triclinic CsSi₃BP₄ (P1, no. 1) by vdW-DF-cx → total magnetic moment per atom 0.0 μB per atom
cubic Ba₂GaTaO₆ (Fm-3m, no. 225) by hybrid DFT (HSE06) → total magnetic moment per atom 0.0 μB per atom
Sr2CuRuO6 (P21/m) by DFT (r2SCAN) → total magnetic moment per atom 0.0 μB per atom
tetragonal Zn₅SeS₄ (I-4m2, no. 119) by DFT (r2SCAN) → total magnetic moment per atom 0.0 μB per atom
tetragonal Ti₄Au₂Al₃ (I4/mmm, no. 139) by DFT (r2SCAN) (remark: the magnetic order is undecided) → total magnetic moment per atom 0.0 μB per atom
Mn8Sb16O33 (Pm) by r2SCAN+U → total magnetic moment per atom 0.0 μB per atom
Cu2NiIn (Cmcm) by DFT (r2SCAN) → total magnetic moment per atom 0.0 μB per atom
rhombohedral Ca₁₆Sn₁₅WO₄₈ (R3, no. 146) by B3LYP (remark: the magnetic order is undecided) → total magnetic moment per atom 0.0 μB per atom
Ni8AgBe3Si4 (Pm-3m) by DFT (r2SCAN) → total magnetic moment per atom 0.0 μB per atom
orthorhombic Ag₂Al (Cmcm, no. 63) by DFT (r2SCAN) → total magnetic moment per atom 0.0 μB per atom
rhombohedral CaMg₃ZnO₅ (R3m, no. 160) by r2SCAN+rVV10 → total magnetic moment per atom 0.0 μB per atom
monoclinic In₅Se (C2/m, no. 12) by r2SCAN+rVV10 → total magnetic moment per atom 0.0 μB per atom
rhombohedral NiMn₃Mo₂N₆ (R3m, no. 160) by DFT (r2SCAN) → total magnetic moment per atom 0.0 μB per atom
monoclinic Al₄Si₃O₁₂ (C2/c, no. 15) by DFT (r2SCAN) → total magnetic moment per atom 0.0 μB per atom
tetragonal rubidium monoxide (P4₂/mnm, no. 136) by r2SCAN+rVV10 → total magnetic moment per atom 0.0 μB per atom
monoclinic (NH₄)₂NaAgZn₄F₁₂ (Pm, no. 6) by DFT (r2SCAN) → total magnetic moment per atom 0.0 μB per atom
Cu3Ga9O16 (P-1) by r2SCAN+U+rVV10 → total magnetic moment per atom 0.0 μB per atom
Ba6Zn2MnHfMo2O18 (Immm) by r2SCAN+U → total magnetic moment per atom 0.0 μB per atom
monoclinic Se₃₃S₄ (C2, no. 5) by r2SCAN+rVV10 → total magnetic moment per atom 0.0 μB per atom
orthorhombic CaTa₂O₅(OH)₂ (Amm2, no. 38) by r2SCAN+rVV10 → total magnetic moment per atom 0.0 μB per atom
hexagonal W₅B₆ (P6₃/mmc, no. 194) by DFT (r2SCAN) → total magnetic moment per atom 0.0 μB per atom
monoclinic Y₂₇Ge₅₃ (C2, no. 5) by DFT-LDA → total magnetic moment per atom 0.0 μB per atom
trigonal aluminum(I) oxide (P-3m1, no. 164) by r2SCAN+rVV10 → total magnetic moment per atom 0.0 μB per atom
cubic Hf₆Pd₁₆AlSi₆ (Fm-3m, no. 225) by DFT (r2SCAN) → total magnetic moment per atom 0.0 μB per atom